DFT results

| formula | symmetry | method | density of states N(E) averaged over approximately E_F ± 0.2 eV [states/eV per atom] |
|---|---|---|---|
| orthorhombic CrCoB2 | Pmn21, orthorhombic | DFT-LDA | 0.862 |